Compound	Symmetry	Case	Method	Remark	Result
bare C54-TiSi2(001)	-	O atom (bonded to S, and to Ti of the surface) of intact adsorbed SO2, coverage 0.64 per nm²	r2SCAN ΔSCF on r2SCAN+rVV10 geometries	its lab check passed, but had no case like this; the thin slab distorts; the surface is metastable, as it has a lower form; at best metastable, as a reacted form is lower	E_B(O 1s) (E_F = 0, calibrated to one experimental line) 531.58 eV
Si(100)-(2×1), with one NH2 and one H on each dimer, and every NH2 on the same side of the row	-	band of the rock of NH2 bonded to Si (2 modes per cell) at the reacting site after the step N-H* + HfCl4 → N-HfCl3* + HCl, 1.2 nm² cell	PBEsol	not checked against measurements; the product may have lower forms	infrared intensity per cell for polarization perpendicular to the surface 16 km/mol
tantalum disilicide	P6₂22, no. 180	free-standing (0001) slab, 2.4 nm thick,, 11-layer slab	RPBE on rescaled r2SCAN geometries	-	N(E_F) 0.571 states/(eV atom)
wurtzite (B4) ZnO with a bare (10-10) surface	-	Si atom (in Cl3Si; bonded to 3 Cl, and to Zn of the surface) of the adsorbed product of the step Si2Cl6 → SiCl3* + SiCl3* (SiCl3 = trichlorosilyl), adsorbed at a surface density of 0.75 × 10¹⁴ per cm²	HSE06 ΔSCF on r2SCAN+rVV10 geometries	its lab check passed, but had no case like this; the product may have lower forms	binding energy E_b of the silicon 2p3/2 level with respect to the vacuum level of the surface without adsorbates (calibrated to one measured line) 107.46 eV
amorphous Al₂O₃ with fluorine, reconstructed	-	one impact of a neutral 25 eV Ar atom, along the surface normal, aimed 0.1 Å off the outermost atom (F), line of flight 0.07 Å from F located 1.3 Å above the top and 0.98 Å from Al at the top, substrate at 0 K, depths positive below the host's highest atom, negative above	r2SCAN molecular dynamics	one trajectory, not a mean; a learned potential made the glass	shortest projectile–atom distance in the 1.2 fs snapshot 3.22 Å; shortest projectile–atom distance in the 7.1 fs snapshot 2.57 Å; shortest projectile–atom distance in the 13 fs snapshot 1.95 Å; shortest projectile–atom distance in the 20.5 fs snapshot 1.54 Å; shortest projectile–atom distance in the 39.8 fs snapshot 2.90 Å; shortest projectile–atom distance in the 67 fs snapshot 2.70 Å
Ga–P oxidation reaction between HO₂⁻ and the Ga(OH)₂(H₂O)–PH₂ molecular cluster model of GaP in aqueous solution	-	3 extra explicit H2O, [etchant] = 1 M, multistep oxidation pathway	ωB97M-V/SMD//B3LYP-D4	this method missed its lab check; probably too high, as this functional overestimates saddles with a long O-O bond; the metal has fewer neighbors than in many solids, so may react far more easily than its film; the metal may hold too few waters; ωB97M-V's barriers on metals are below measured ones	gas-phase electronic contribution to ΔG‡ at 25 °C 164.8 kJ/mol; continuum solvation contribution to the Gibbs energy of activation at 25 °C -34.3 kJ/mol; thermal enthalpy part of the Gibbs energy barrier at 25 °C 4.3 kJ/mol; entropic contribution (−TΔS‡) to the Gibbs free energy of activation at 25 °C -10.3 kJ/mol
bixbyite In2O3	Ia-3	B on O's site, charge +5, B relaxed off the site, like an interstitial beside a vacancy, no free-carrier scattering, 1e20 defects/cm³	HSE06 (partly with r2SCAN force constants) + T-matrix and Boltzmann transport	the same calculation in r2SCAN missed its lab check on dopants that give free carriers; the defect's scattering is probably a little low	lattice thermal conductivity at 300 K with a boundary scattering length of 20 nm 2.84 W/(m K); lattice thermal conductivity at 300 K with a boundary scattering length of 100 nm 4.11 W/(m K); lattice thermal conductivity at 300 K with a boundary scattering length of 1000 nm 6.47 W/(m K)
(101)-oriented alpha-cristobalite SiO₂ with a silanol number of 4.9 OH/nm2 (all single silanols)	-	reaction Sn-O-H* + Ti(OMe)4 → Sn-O-Ti(OMe)3* + MeOH (next cycle's ligand exchange; following O-H* + SnCl4 → O-SnCl3* + HCl and then O-SnCl3* + H2O → O-SnCl2(OH)* + HCl and then O-SnCl2(OH)* + H2O → O-SnCl(OH)2* + HCl and then O-SnCl(OH)2* + H2O → O-Sn(OH)3* + HCl; the grafted Sn is bonded to one O and one OH of the surface), slab area 1.63 nm² per cell	rev-vdW-DF2//r2SCAN+rVV10	not checked against measurements; the starting surface has a lower form	energy change on reactant adsorption (adsorbed minus separated) -1.81 eV; energy of the separated products relative to the separated reactants for the best site identified -0.71 eV
ScAl	Pm-3m	Ir migration by the vacancy mechanism, on Al's site, paired with a vacancy of Al	r2SCAN	not checked against measurements; the whole cell distorts, so it may depend on the cell's size; an upper bound; activation energies built on it missed their lab check	activation energy for migration in three dimensions 2.91 eV; energy of the highest solute–vacancy exchange transition state above the lowest-energy solute–vacancy pair 2.69 eV
CF/Pt(111) adsorption system	-	-	rev-vdW-DF2	-	adsorbate net charge from Bader charge analysis -0.16 e; work function change upon adsorption at one adsorbate per 1.29 nm² -0.01 eV; highest harmonic wavenumber of the adsorbate 1127 cm⁻¹
zirconium diboride	P6/mmm, no. 191	Be diffusing by the vacancy mechanism, Zr-site substitutional–vacancy pair, vacancy also on the Zr site	optB86b-vdW on r2SCAN geometries	not checked against measurements; may not be converged with the cell's size	E_b(solute–vacancy), with E_b > 0 for attraction 0.15 eV
atomic O adsorbed on Mo(321) precovered with 9.0 CO per nm²	-	1.11 nm² cell	optB88-vdW//rev-vdW-DF2	the same calculation in rev-vdW-DF2 missed its lab check on clean surfaces; the layer rearranges into a higher form than its reference, and a lower one may exist; the layer has a lower arrangement that the search missed; the search may have missed a lower arrangement of the layer	formation energy relative to H₂O(g) and H₂(g) -1.25 eV